r2SCAN with semicore states run on a-GaZnO (Ga:Zn = 2:1), O atom (bonded to 2 Ga and 1 Zn at 1.87 to 2.02 Å) (the lower in coupling of 2 such), defect-free, quenched sample 8 (remark: such values missed their lab check; a learned potential made the glass; the sign means little, as η is near 1) finished: quadrupole coupling C_Q of ¹⁷O = 3.31 MHz
HSE06 on r2SCAN geometries run on a-InZnO (In:Zn = 2:1), O atom (of a hydroxyl; neighbours In at 2.19 Å (which has 6 O), In at 2.22 Å (6 O), In at 2.25 Å (6 O); H at 1.012 Å; 1.01 Å from the defect) at interstitial H (charge +1; as a hydroxyl; nearest metals In at 2.6 Å, In at 2.7 Å, In at 2.8 Å, In at 2.9 Å and In at 3.0 Å) (remark: such values missed their lab check; a learned potential made the glass) finished: quadrupole coupling C_Q of ¹⁷O = -4.27 MHz, field-gradient asymmetry η = 0.27
LAK on r2SCAN geometries run on a-GaZnO (Ga:Zn = 1:5), O atom (neighbours Zn at 1.89 Å (which has 4 O), Zn at 1.89 Å (4 O), Zn at 1.94 Å (4 O); 2.55 Å from the defect) at interstitial H (charge -1; as H on metal; nearest metals Zn at 1.6 Å, Zn at 1.7 Å, Zn at 2.4 Å, Zn at 2.4 Å and Zn at 3.0 Å) (remark: such values missed their lab check; a learned potential made the glass; usually not the lowest form at this charge) finished: quadrupole coupling C_Q of ¹⁷O = 4.28 MHz, field-gradient asymmetry η = 0.70
r²SCAN run on a-GaZnO (Ga:Zn = 5:1), O atom (bonded to 3 Ga; 2.50 Å from the defect) (the lower in coupling of 2 such) at an O vacancy holding two H (charge +2; as one H on metal and a hydroxyl; the missing O was bonded to 3 Ga; nearest metals Ga at 1.8 Å, Ga at 2.0 Å, Ga at 2.2 Å, Ga at 3.1 Å and Zn at 3.6 Å) (remark: such values missed their lab check; a learned potential made the glass) finished: quadrupole coupling C_Q of ¹⁷O = 2.19 MHz, field-gradient asymmetry η = 0.48
HSE06 on r2SCAN geometries run on a-GaZnO (Ga:Zn = 1:1), O atom (bonded to 2 Ga and 2 Zn; 3.59 Å from the defect) at an O vacancy holding one H (charge -1; as H on metal; the missing O was bonded to 2 Ga and 1 Zn; nearest metals Zn at 1.7 Å, Ga at 1.9 Å, Zn at 2.5 Å, Zn at 3.0 Å and Ga at 3.1 Å) (remark: such values missed their lab check; a learned potential made the glass; metals trap two of the electrons; includes a lasting rearrangement of the glass) finished: quadrupole coupling C_Q of ¹⁷O = 2.87 MHz
r2SCAN with semicore states run on a-InZnO (In:Zn = 1:1), O atom (bonded to 3 In and 1 Zn at 2.10 to 2.34 Å), defect-free, quenched sample 7 (remark: such values missed their lab check; a learned potential made the glass) finished: quadrupole coupling C_Q of ¹⁷O = -3.28 MHz
r2SCAN with semicore states run on non-crystalline In–Ga–Zn oxide with [In]:[Ga]:[Zn] = 3:2:1, O atom (bonded to 2 In and 1 Ga at 1.83 to 2.13 Å) (the lower in coupling of 2 such), defect-free, quenched sample 5 (remark: such values missed their lab check; a learned potential made the glass) finished: quadrupole coupling C_Q of ¹⁷O = 4.52 MHz
HSE06 on r2SCAN geometries run on a-InGaO (In:Ga = 1:2), O atom (bonded to 1 In and 2 Ga; 3.06 Å from the defect) at interstitial H (charge +1; as a hydroxyl; nearest metals Ga at 2.4 Å, Ga at 2.5 Å, In at 2.6 Å, Ga at 2.9 Å and In at 3.3 Å) (remark: such values missed their lab check; a learned potential made the glass; includes a lasting rearrangement of the glass) finished: quadrupole coupling C_Q of ¹⁷O = 4.49 MHz
LAK on r2SCAN geometries run on amorphous In-Ga oxide (In:Ga = 2:1), O atom (bonded to 2 In and 1 Ga; 2.56 Å from the defect) at an O vacancy with one H 4.4 Å away (charge +1; as H on metal; the missing O was bonded to 1 In and 2 Ga; the metals nearest to the vacant site are Ga at 2.1 Å, Ga at 2.5 Å, In at 2.7 Å, In at 3.1 Å and Ga at 3.2 Å) (remark: such values missed their lab check; a learned potential made the glass) finished: quadrupole coupling C_Q of ¹⁷O = 4.53 MHz
LAK on r2SCAN geometries run on non-crystalline In–Ga–Zn oxide with [In]:[Ga]:[Zn] = 1:4:1, O atom (bonded to 1 In, 1 Ga and 1 Zn; 2.98 Å from the defect) at interstitial H (charge -1; as H on metal; nearest metals Ga at 1.5 Å, Ga at 2.6 Å, Ga at 2.6 Å, In at 2.9 Å and Zn at 3.2 Å) (remark: such values missed their lab check; a learned potential made the glass; usually not the lowest form at this charge; includes a lasting rearrangement of the glass) finished: quadrupole coupling C_Q of ¹⁷O = 5.31 MHz
HSE06 on r2SCAN geometries run on amorphous In-Ga-Zn oxide (In:Ga:Zn = 2:3:1), O atom (bonded to 2 In and 1 Ga; 3.72 Å from the defect) at an O vacancy (charge +2; the missing O was bonded to 2 Ga and 1 Zn; nearest metals Ga at 1.7 Å, Ga at 2.3 Å, Zn at 2.5 Å, Ga at 3.4 Å and Zn at 3.7 Å) (remark: such values missed their lab check; a learned potential made the glass; includes a lasting rearrangement of the glass) finished: quadrupole coupling C_Q of ¹⁷O = 5.06 MHz
HSE06 on r2SCAN geometries run on amorphous InGaZnO4 (cooled at 3 K/ps), O atom (bonded to 2 In, 1 Ga and 1 Zn; 2.97 Å from the defect) at interstitial H (charge -1; as a hydroxyl; nearest metals Zn at 2.5 Å, In at 2.6 Å, In at 2.7 Å, In at 2.7 Å and In at 2.7 Å) (remark: such values missed their lab check; a learned potential made the glass; metals trap two of the electrons, and in HSE06 such forms are almost never as stable as charge +1; includes a lasting rearrangement of the glass) finished: quadrupole coupling C_Q of ¹⁷O = -2.73 MHz